Simulation summary

r²SCAN+rVV10 with HSE06 band edges predicts that an indium vacancy (VIn) in tetragonal silver indium gallium telluride Ag₂InGaTe₄ (No. 82) (remark: further charges may be stable) has a transition level above valence band (0/-1) of 0.18 eV, a transition level below conduction band (0/-1) of 0.95 eV, a transition level above valence band (-1/-2) of 0.49 eV, a transition level below conduction band (-1/-2) of 0.64 eV, a transition level above valence band (-2/-3) of 0.63 eV and a transition level below conduction band (-2/-3) of 0.50 eV.

DFT-HSE06 gives Y on Zr's site next to interstitial F in monoclinic ZrO2 (P21/c) (remark: Y_Zr–F_i can rearrange into a lower defect) a metastable transition level above valence band (-1/-2) of 1.59 eV and a metastable transition level below conduction band (-1/-2) of 3.61 eV.

r²SCAN+U+rVV10 gives a tetragonal BrFeO₃Sr₂(001) slab (No. 129) (Br termination above Sr, from the bulk band edges) an ionization energy of 6.62 eV.

r²SCAN+rVV10 with HSE06 band edges gives a copper-on-mercury antisite (CuHg) in orthorhombic BrCuHgSe (No. 51) (Wyckoff 2f, x = 0.25, y = 0.5, z = 0.72, chemical potentials from the competing phases the host would decompose into) a formation energy with Fermi level at valence band top (charge +1) of 1.24 eV, a formation energy with Fermi level at valence band top (charge 0) of 0.29 eV, a formation energy with Fermi level at valence band top (charge -1) of 1.19 eV, a formation energy with Fermi level at valence band top (charge -2) of 3.31 eV and a formation energy with Fermi level at valence band top (charge -3) of 4.83 eV.

DFT-HSE06 predicts that interstitial gold (Auᵢ) in B-O₅Ta₂ has a transition level above valence band (+4/+3) of 1.06 eV, a transition level below conduction band (+4/+3) of 3.64 eV, a transition level above valence band (+3/+1) of 1.74 eV and a transition level below conduction band (+3/+1) of 2.96 eV.

DFT-r2SCAN gives the fluorine-vacancy pair (FO–VO) in zircon (O₄SiZr) a metastable transition level above valence band (+3/+2) of 3.22 eV, a metastable transition level above valence band (+2/+1) of 1.56 eV, a metastable transition level above valence band (+1/0) of 4.63 eV and a metastable transition level above valence band (0/-1) of 4.55 eV.

r²SCAN+rVV10 with HSE06 band edges predicts that oxygen at the selenium position (OSe) in α-GeSe has an emission width at 300 K (hole capture at charge -2) of 0.35 eV.

DFT-r2SCAN predicts that a monoclinic CdO₆Sr₂W(010) slab (O termination above O, from the bulk band edges) has an electron affinity of 2.88 eV.

r²SCAN+rVV10 with HSE06 band edges predicts that Te on Al's site in BaAl2Te4 (P4/nbm) (site 2d at 0.75 0.25 0.5) has a transition level above valence band (-1/-2) of 1.95 eV and a transition level below conduction band (-1/-2) of 0.30 eV.

r²SCAN with HSE06 band edges gives interstitial palladium (Pdᵢ) in diamond (C) (at the chemical potential limit most favorable to the defect) a formation energy with Fermi level at valence band top (charge +2) of 21.62 eV, a formation energy with Fermi level at valence band top (charge +1) of 21.75 eV, a formation energy with Fermi level at valence band top (charge 0) of 22.63 eV and a formation energy with Fermi level at valence band top (charge -1) of 26.44 eV.

DFT-r2SCAN predicts that a neutral rhodium vacancy (VRh) in cubic Rh-Sn compound RhSn (No. 198) (μ_Rh at the Rh-rich limit) has a formation energy of 0.95 eV.

r²SCAN with HSE06 band edges predicts that La vacancy in LaTmO3 (Pnma) (in the growth that favours it most) has a formation energy with Fermi level in mid gap of -0.89 eV.